| Compound | Case | Functional | Remark | Result |
|---|---|---|---|---|
| hydrolytic Si–N scission mediated by aqueous H3PO4 in a SiF3-NHSi(NH2)3 cluster representing silicon nitride | 3 additional explicit water molecules, 1 M etchant, associative mechanism | r2SCAN-D4/SMD//B3LYP-D4 | this method missed its lab check | relative Gibbs energy of the pre-reactive complex (25 °C, separated reactants as zero) -13.0 kJ mol⁻¹; ΔG of TS1 for Si-O bond formation at 25 °C with respect to the separate reactants 2.3 kJ mol⁻¹; free energy of intermediate 1 (adduct) at 25 °C with respect to the separated reactants -11.9 kJ mol⁻¹; ΔG of TS2 vs. separated reactants (H transfer, 25 °C) -11.0 kJ mol⁻¹; Gibbs energy ΔG of the 2nd intermediate (addition complex) relative to the infinitely separated reactants at 25 °C -49.9 kJ mol⁻¹; free energy of the H-transfer transition state TS3 relative to the isolated reactants at 25 °C -37.0 kJ mol⁻¹ |
| hydroxyl-terminated wurtzite ZnO(0001) with bridging OH at a surface density of 5.6 nm⁻² | C atom (in C9H21O3Ti; bonded to 3 H and C; one of 6 alike) of the adsorbed product of the step O-H* + Ti(OiPr)4 → O-Ti(OiPr)3* + iPrOH, coverage 0.92 × 10¹⁴ cm⁻² | PBEsol ΔSCF on r2SCAN+rVV10 geometries | its lab check passed, but had no case like this; the slab has an unscreened polarization field; the slab's own field lowers the top's lines by roughly 0.2 eV against the substrate's; the product may have lower forms | C 1s core ionization energy (relative to the vacuum level of the surface with no adsorbate, calibrated using one experimental peak) 287.81 eV |